Simulation summary

SiF3 adsorbed on Ru/Si-terminated CsCl-type RuSi(110) precovered with 14.4 Si per nm², 0.97 nm² cell by rev-vdW-DF2 (remark: this method missed its lab check on clean surfaces) => formation energy (gas-phase references: HF, SiH4, H2) -4.20 eV, change in E_ads with respect to the pristine surface (positive = less strongly bound) 0.64 eV
W on Hf's site near the interface of amorphous HfO2 on monolayer WS2, 5.7 Å into the amorphous HfO2 from interface 1, at a site bonded to 6 O, Fermi level at the VBM of monolayer WS2, against bcc W and hcp Hf by r2SCAN+rVV10 (remark: one site in one model; not checked against measurements) => formation energy, charge state +2 2.36 eV, formation energy, charge state +1 3.87 eV, formation energy, charge state 0 5.97 eV
near-interface indium vacancy in the Al2O3/As-terminated In0.5Ga0.5As(001) stack, 8.4 Å into the In0.5Ga0.5As from interface 2, the lower As-terminated (001) face of In0.5Ga0.5As against Al2O3, at a site bonded to 4 As, Fermi level at the VBM of In0.5Ga0.5As, against tetragonal In by HSE06 (remark: one site in one model; a hybrid's energy for a metal is a doubtful reference; not checked against measurements) => formation energy, charge state -2 4.12 eV, formation energy, charge state -3 4.71 eV
interstitial O near the interface of SiO2 on Si0.75Ge0.25(001) strained to Si, 1.7 Å into the Si0.75Ge0.25 from interface 1, bonded to 3 Si at charge +2, bonded to 2 Si at charge 0, Fermi level at the VBM of Si0.75Ge0.25, against O2 molecules by HISS (remark: one site in one model; not checked against measurements) => formation energy, charge state +2 -3.74 eV, formation energy, charge state 0 -4.63 eV